Calculated properties

| formula | space group | method | result |
|---|---|---|---|
| NiMoP₂ | #62 | r2SCAN meta-GGA | quadrupole coupling size (Ni) 12.3 MHz; highest NQR line (Ni) 6.48 MHz |
| ZnKSeF | #186 | r2SCAN meta-GGA | quadrupole coupling size (Zn) 1.15 MHz; highest NQR line (Zn) 0.346 MHz; field gradient Vzz (Se) -14.9 ×10²¹ V/m²; field gradient's asymmetry (Se) 0.00; field gradient Vzz (F) 6.59 ×10²¹ V/m²; field gradient's asymmetry (F) 0.00 |